| Crystal | Space group | Case | Method | Result |
|---|---|---|---|---|
| NbSSe | R3m, no. 160 | two-dimensional crystal, 1L nanosheet | LDA | density of electronic states g(E) within roughly 0.2 eV on either side of the Fermi level 0.909 states/eV per atom |
| Au5Sn | R32, no. 155 | neutral Sn vacancy defect, periodic cell with 24 atoms | PBEsol | mean radial shift ⟨Δr⟩ of the defect's first neighbours (negative if inward) -0.078 Å; largest displacement magnitude among host-lattice atoms 0.089 Å |
| In2Al2AsSb3 | Pmm2, no. 25 | Cd-on-In substitution (next to 2 As and 2 Sb), 1 in every 8 substituted | PBEsol | cell length a 4.334 Å; lattice constant b 4.412 Å; unit-cell parameter c 12.56 Å; average bond length at the dopant site (4 nearest neighbors) 2.710 Å; ΔV/V (per-atom volumes) -0.372 % |
| NiAs-type CrTe | P6_3/mmc, no. 194 | Br-on-Te substitution, 5.56% Br-doped | r2SCAN | cell length a 4.126 Å; unit-cell parameter c 6.458 Å; average bond length at the dopant site (6 nearest neighbors) 2.942 Å; ΔV/V (per-atom volumes) 0.248 % |